Computed values

ordered MoSe<sub>1.5</sub>Te<sub>0.5</sub> in C2/m | HSE06+D3 | mean spacing of the layers 6.719 Å
Bi1 S3 Sb3 Te3 in Pm | HSE06+D3 | mean spacing of the layers 10.10 Å
Mo2 S2 Se1 Te1 in Cm | HSE06+D3 | mean spacing of the layers 6.679 Å
As1 Cu1 F5 in C2/c | HSE06+D3 (remark: not the ground state) | mean spacing of the layers 3.940 Å
Bi2 Ga2 Sb2 Te9 in C2/m | r2SCAN+rVV10 | mean spacing of the layers 10.34 Å
NbW2Mo2S10 in Cm | r2SCAN+D3(BJ) | mean spacing of the layers 6.051 Å
S1 Sb2 Te2 in Pm | HSE06+D3 | mean spacing of the layers 10.05 Å
As1 Nb1 Se5 in P2<sub>1</sub>/m | r2SCAN+D3(BJ) | mean spacing of the layers 8.259 Å